Computed values

formula & symmetry & case & method & energy of formation [eV] \\
\hline
CoMn$_{2}$Si & I4/mmm, #139 & neutral cobalt-on-silicon antisite defect (CoSi), 32-atom cell, μ$_{i}$ = μ$_{i}$(pure element) & PET-OMat-S (machine-learned potential) & 1.95 \\
Sb$_{6}$S$_{2}$Se$_{2}$Te$_{5}$ & P-1, #2 & neutral selenium-on-antimony antisite defect (SeSb) (next to 1 S), 30-atom cell, μ$_{i}$ = μ$_{i}$(pure element) & rVV10 & 1.04 \\